Simulation summary

| crystal | space group | method | result |
|---|---|---|---|
| NbAu | Cmme | r2SCAN+SOC | density of states N(E) averaged over approximately E_F ± 0.2 eV 0.642 states/eV per atom; Fermi-surface average of v_F 5.119 10⁵ m/s |
| RuRh2 | I4/mmm | DFT (PBEsol) | density of states N(E) averaged over approximately E_F ± 0.2 eV 0.985 states/eV per atom; Fermi-surface average of v_F 5.315 10⁵ m/s; direction-averaged Drude plasma frequency 8.331 eV; Drude ħω_p (ab-plane component) 8.893 eV; Drude plasma frequency for light polarized along c 7.074 eV; direction-averaged ρλ 4.623 10⁻¹⁶ Ω m² |